Calculated properties

Pinacolborane adsorbed on bare Mo(110) slab (in-plane cell area 1.12 nm²) was studied in transition-state theory on r2SCAN+rVV10, where its Arrhenius desorption activation energy of the intact molecule at 250 °C equals 2.11 eV, its log10 of the prefactor of molecular desorption in s⁻¹ at 250 °C equals 17.5, its log10 of the first-order rate constant for molecular desorption in s⁻¹ at 150 °C equals -7.6, its log10 of the first-order rate constant for molecular desorption in s⁻¹ at 250 °C equals -2.8, its log10 of the first-order rate constant for molecular desorption in s⁻¹ at 350 °C equals 0.4 and its log10 of the first-order rate constant for molecular desorption in s⁻¹ at 450 °C equals 2.8.